Compound, Symmetry, System, Theory, Remark, Result
chalcopyrite-type CuN2P, -, "P-site Mo (MoP), 6.25% Mo", PBEsol+DMFT, -, long-time d-shell moment in the paramagnet (maximum over sites) 0.886 Bohr magnetons; largest equal-time local magnetic moment of any d shell 1.795 Bohr magnetons
VCrRuGa, F-43m, "(110) surface, 4.2 Å film", r²SCAN, doubtful, "near-Fermi-level density of states (DOS, window half-width ≈ 0.2 eV) 0.585 states/eV per atom; spin polarization near the Fermi level -17.62 %; largest local spin magnetic moment μ_spin 3.293 Bohr magnetons"